Computed values

- (010)-oriented monoclinic W3Ge2Si4 surface (space group C2/m, no. 12), 6.8 Å film: SCAN WF 4.4 eV
- WNbGe2Si2, slab cut parallel to the (100) plane, about 12 Å thick (on the ordered crystal's own axes), with V for the outermost Ge: LDA WF 4.3 eV
- PtNi2 (space group Immm), (001) surface, 11.6 Å film: PBE WF 4.0 eV
- (001)-oriented tetragonal lanthanum dicarbide surface, 6.5 Å film: r²SCAN WF 3.9 eV
- NiB (space group Cmcm), (100) surface, 8.7 Å film: PBEsol WF 5.0 eV
- monoclinic manganese phosphorus triselenide (space group C2/m, no. 12), two-dimensional crystal, 1 layer: LDA WF 5.1 eV
- (010)-oriented orthorhombic ordered Ga0.6Al0.4As0.8Sb0.2 surface (space group Imm2, no. 44), 6.2 Å film: PBEsol (remark: doubtful) WF 4.8 eV
- monoclinic TaHfS2Te2 (space group P2/m, no. 10), two-dimensional crystal, 3 layers: rev-vdW-DF2 WF 4.8 eV
- (010)-oriented orthorhombic Ti2CSi surface (space group Pmc21, no. 26), 14.1 Å film: PBEsol WF 4.3 eV
- Cr (space group Im-3m), (110) surface, 4.0 Å film: PBE (remark: doubtful) WF 3.7 eV [lab value: Cr (Im-3m): work function = 4.44 eV (photoelectric)]
- (110)-oriented orthorhombic CuCoRu2 surface (space group Pmmm, no. 47), 8.4 Å film: PBEsol (remark: doubtful) WF 5.2 eV
- In2Au, slab cut parallel to the (110) plane, about 9 Å thick, with Li for the outermost Au: WC WF 3.7 eV